## calcium cobalt nickel silicide (CaCoNiSi$_2$) [I$\bar{4}$m2, #119], (100) facet, 7.7 Å thin film
DFT-r2SCAN results
remark: doubtful: the cells may differ in a second way, such as a distortion that only some of them made, so their differences needn't come from the stated change
surface energy per unit area: 1.6 J m-2

## Zr3Rh2AuAl3 [P-62m], (10-10) surface, 18.8 Å film
DFT-PBEsol results
surface energy per unit area: 2.2 J m-2

## Cr$_4$Ni intermetallic [Fmmm, #69], (010) facet, 5.8 Å thin film
DFT-PBEsol results
remark: doubtful
surface energy per unit area: 3.3 J m-2

## CsCl-type LaAg, (110) facet, 15.9 Å thin film
WC results
remark: doubtful: it includes the strain energy of another functional's geometry
surface energy per unit area: 0.8 J m-2

## nickel oxide (Ni$_5$O$_8$) [C2/m, #12], (100) facet, 4.5 Å thin film
PET-OMat-S (machine-learned potential) results
remark: not the ground state
surface energy per unit area: 0.8 J m-2

## Pd3AsSe [C2/m], (100) surface, 15.3 Å film
OFR2 results
remark: doubtful: it includes the strain energy of another functional's geometry
surface energy per unit area: 0.6 J m-2

## TlCdBr3 [Pnma], (001) surface, 7.6 Å film
DFT-r2SCAN results
surface energy per unit area: 0.1 J m-2

## iridium palladium silicide (IrPdSi$_2$) [P2$_1$/m, #11], (110) facet, 8.8 Å thin film
r2SCAN+SOC results
remark: doubtful: it includes the strain energy of another functional's geometry
surface energy per unit area: 2.0 J m-2

## CoNi$_2$Ga$_3$ intermetallic [P4/mmm, #123], (110) facet, 8.0 Å thin film
r2SCAN+rVV10 results
remark: doubtful: it includes the strain energy of another functional's geometry
surface energy per unit area: 1.7 J m-2

## Mn$_2$Fe$_2$Co$_3$ intermetallic [I4/mmm, #139], (101) facet, 8.2 Å thin film
PET-OMat-S (machine-learned potential) results
surface energy per unit area: 2.6 J m-2

## YScAgCu intermetallic [F$\bar{4}$3m, #216], (110) facet, 9.7 Å thin film
DFT (LDA) results
remark: doubtful: it includes the strain energy of another functional's geometry
surface energy per unit area: 1.4 J m-2

## Mo$_2$Al intermetallic [P$\bar{3}$m1, #164], (10$\bar{1}$1) facet, 11.0 Å thin film
DFT (LDA) results
remark: doubtful: it includes the strain energy of another functional's geometry
surface energy per unit area: 2.7 J m-2

## Cs$_3$H$_2$F [I4/mmm, #139], (100) facet, 6.5 Å thin film
DFT-PBEsol results
surface energy per unit area: 0.3 J m-2

## Ca$_6$PdBi$_2$ intermetallic [P$\bar{6}$2m, #189], (10$\bar{1}$0) facet, 21.7 Å thin film
optB88-vdW results
remark: doubtful: it includes the strain energy of another functional's geometry
surface energy per unit area: 0.6 J m-2

## Hf$_3$Zr$_2$CN$_4$ [I4mm, #107], (110) facet, 9.1 Å thin film
DFT-PBEsol results
surface energy per unit area: 1.7 J m-2

## ordered Hf$_{0.4}$Zr$_{0.4}$Ti$_{0.2}$N [I4mm, #107], (110) facet, 9.0 Å thin film
DFT-r2SCAN results
surface energy per unit area: 1.6 J m-2

## MoPt3 [Pmmm], (110) surface, 4.5 Å film
DFT-r2SCAN results
surface energy per unit area: 1.8 J m-2

## yttrium iridium germanide (Y$_2$IrGe) [P2$_1$/m, #11], (010) facet, 8.2 Å thin film
PET-OMAD-S (machine-learned potential) results
surface energy per unit area: 1.3 J m-2

## Sc$_2$Ru$_3$Al intermetallic [Cmmm, #65], (100) facet, 8.7 Å thin film
r2SCAN+SOC results
remark: doubtful: it includes the strain energy of another functional's geometry
surface energy per unit area: 2.1 J m-2

## Mg$_8$Au$_3$Sn$_2$ intermetallic [Cmmm, #65], (010) facet, 6.8 Å thin film
mBEEF results
remark: doubtful: it includes the strain energy of another functional's geometry
surface energy per unit area: 0.8 J m-2

## titanium vanadium silicide (Ti$_2$VSi$_6$) [C222, #21], (001) facet, 19.4 Å thin film
DFT-r2SCAN results
surface energy per unit area: 1.9 J m-2

## MgSO4 [I-4], (100) surface, 10.4 Å film
MS-PBEl results
remark: doubtful: it includes the strain energy of another functional's geometry
surface energy per unit area: 0.4 J m-2

## Mg$_3$SSe$_2$ [Immm, #71], (100) facet, 5.7 Å thin film
DFT-HSE06 results
surface energy per unit area: 1.0 J m-2

## yttrium nickel germanide (YNiGe$_2$) [Cmcm, #63], (100) facet, 8.1 Å thin film
DFT-PBEsol results
surface energy per unit area: 1.4 J m-2

## Ra$_2$AsI [R$\bar{3}$m, #166], (11$\bar{2}$0) facet, 4.9 Å thin film
PET-MAD-S 1.6 (machine-learned potential) results
surface energy per unit area: 0.4 J m-2

## Sc$_3$Pt$_2$ intermetallic [P$\bar{3}$m1, #164], (10$\bar{1}$0) facet, 15.7 Å thin film
SevenNet-l3i5 (machine-learned potential) results
surface energy per unit area: 1.2 J m-2

## copper sesquioxide (Cu$_2$O$_3$) [Fdd2, #43], (110) facet, 3.7 Å thin film
DFT-r2SCAN results
surface energy per unit area: 1.7 J m-2

## NbIr intermetallic [Pmma, #51], (001) facet, 14.5 Å thin film
HISS results
remark: doubtful: it includes the strain energy of another functional's geometry
surface energy per unit area: 2.7 J m-2

## Ga$_3$N$_2$P [Cmc2$_1$, #36], (010) facet, 8.8 Å thin film
PBEsol+D3 results
remark: doubtful: it includes the strain energy of another functional's geometry
surface energy per unit area: 1.5 J m-2

## Zr$_6$SnBi$_2$ intermetallic [P$\bar{6}$2m, #189], (10$\bar{1}$0) facet, 6.7 Å thin film
DFT-r2SCAN results
surface energy per unit area: 1.4 J m-2

## La$_3$Au$_4$Sn$_2$ intermetallic [C2/m, #12], (010) facet, 9.4 Å thin film
DFT-r2SCAN results
surface energy per unit area: 1.1 J m-2

## vanadium chromium iridium silicide (VCrIrSi) [F$\bar{4}$3m, #216], (110) facet, 8.2 Å thin film
vdW-DF-C09 results
remark: doubtful: it includes the strain energy of another functional's geometry
surface energy per unit area: 2.9 J m-2